Computed values

- Ag3RbTe2 [C2/m, No. 12]: DFT-HSE06 calculated smallest valence-to-conduction band separation at the same k-point 1.01 eV
- ZrSi2O6 [C2/c]: DFT-HSE06 calculated smallest valence-to-conduction band separation at the same k-point 6.96 eV, calculated band gap with SOC 6.87 eV, D_calc 3.49 g/cc, decomposition energy ΔEd (compound minus competing phases) 48 meV per atom
- tetragonal BiOI [P4/nmm]: HSE06+D3 calculated smallest valence-to-conduction band separation at the same k-point 2.60 eV, calculated band gap with SOC 1.96 eV, D_calc 8.39 g/cc, decomposition energy ΔEd (compound minus competing phases) -55 meV per atom; vs experiment: smallest direct gap 1.94 eV (298 K, optical absorption), band gap 1.8 eV (PbFCl type, approximate), density 7.92 g/cm³ (tetragonal, 298 K)
- Al2MgO4 spinel: DFT-HSE06 calculated smallest valence-to-conduction band separation at the same k-point 7.19 eV